{"formula": "HCl-induced splitting of Zn(OH)(H2O)2-SeH (ZnSe model cluster) at its Zn–Se bond under aqueous conditions", "case": "3 further explicit waters, etchant at 1 mol/L, its parts already together, a path on which the metal first binds the new group", "xc": "ωB97M-V/C-PCM//B3LYP-D4", "remark": "this method missed its lab check; the change with temperature is unreliable; the metal has fewer neighbors than in many solids, so may react far more easily than its film; the metal may hold too few waters; ωB97M-V's barriers on metals are below measured ones", "log10 of the Eyring rate per bond in s⁻¹ (80 °C, 1 mol/L of preassociated etchant)": 4.0}